First-principles data

compound, case, theory, remark, result
"adsorption structure of AlCl3 on dehydrated a-SiO2 bearing 1.4 free OH nm⁻² and strained, surface-exposed silicon atoms", "adsorbed as the whole molecule, 0.69 per square nanometre", RPA+rSE@PBEsol//r²SCAN+rVV10, "not checked against measurements; one small patch, and a learned potential made the glass; counts from the monomer, though the vapour can be largely dimers; the surface is metastable, as it has a lower form; at best metastable, as a reacted form is lower in r2SCAN+rVV10", adsorption energy (negative if bound) -1.49 eV
the gas-phase dissociative electron attachment e⁻ + ReO3Me → ReO2Me + O⁻, -, B2GP-PLYP-D3(BJ)//ωB97X-D3(BJ), not checked against measurements, thermochemical threshold energy at 0 K 5.37 eV